Simulation summary

Nb$_2$Ni$_3$Co in #166 by MACE-MPA-0 (machine-learned potential) -> bulk modulus K 220 GPa
Ti$_3$Si$_2$O in #12 by hybrid DFT (HSE06) -> computed bandgap energy 0.00 eV
NpPd$_2$Ge$_2$ in #139 by hybrid DFT (HSE06) -> computed bandgap energy 0.00 eV
Mg$_2$TiSiN$_4$ in #31, +1.5% biaxial strain in the (001) plane by DFT (r2SCAN) -> atomic volume 11.6 Å^3/atom
cubic K$_2$TeBr$_6$, -1% uniaxial strain along [001] by evGW@r2SCAN -> computed smallest direct gap 4.102 eV
MgZnIn in C2/m by DFT (LDA) (remark: doubtful: it includes the strain energy of another functional's geometry) -> heat of formation -0.06 eV atom⁻¹
Cs$_2$BaZn$_2$Se$_4$ in #12 by DFT (r2SCAN) -> bulk modulus K 19 GPa
LaGdBiO$_2$ in #123 by DFT (PBEsol) -> density of states N(E) averaged over approximately E$_F$ ± 0.2 eV 0.148 states/eV per atom, near-E$_F$ spin polarization -5.68 %, highest spin moment of any atom 6.763 Bohr magnetons
Ta$_2$VSiC$_4$ in #156 by PET-OMat-S (machine-learned potential) -> G$_{Hill}$ 57.01 GPa, Young's modulus E in the Hill approximation 155.6 GPa, elastic constant C$_{11}$ 295.0 GPa, elastic constant C$_{12}$ 125.7 GPa, elastic constant C$_{13}$ 155.0 GPa, elastic constant C$_{33}$ 265.2 GPa
Hf$_5$N$_4$ in #87 by LDA (VWN) (remark: doubtful: the k-mesh, or the interpolation on it, may be too coarse) -> density of states N(E) averaged over approximately E$_F$ ± 0.2 eV 0.435 states/eV per atom
PbHfS$_3$ in #161, -0.8% biaxial strain in the (0001) plane by GLLB-SC -> average electron effective mass 0.46 m0
CoIrAgAl$_3$ in #139 by DFT (LDA) -> density of states N(E) averaged over approximately E$_F$ ± 0.4 eV 0.378 states/eV per atom